{"formula": "Co2Mn2TiZr", "sg": "P-4m2, no. 115", "case": "2 + 2 superlattice", "xc": "DFT (PBEsol)", "longitudinal speed of sound in a polycrystal [km/s]": 5.992, "transverse speed of sound in a polycrystal [km/s]": 2.933, "elastic Debye temperature [K]": 419.0}
{"formula": "VMnCr", "sg": "Cmme", "case": "2 + 2 superlattice", "xc": "PET-OMat-S (machine-learned potential)", "shear modulus (Hill average) [GPa]": 102.8, "Young's modulus (Hill average) [GPa]": 263.9, "Poisson's ratio (Hill average)": 0.284, "longitudinal speed of sound in a polycrystal [km/s]": 6.781, "transverse speed of sound in a polycrystal [km/s]": 3.724, "elastic Debye temperature [K]": 543.0}
{"formula": "Ba2BrClH2O2", "sg": "P3m1, no. 156", "case": "2 + 2 superlattice", "xc": "PBEsol+D3(BJ)", "electron effective mass [m_e]": 0.40}
{"formula": "MoWB4", "sg": "R3m", "case": "1 + 1 superlattice", "xc": "DFT (LDA)", "density of states within about 0.4 eV of the Fermi level [states/eV per atom]": 0.292}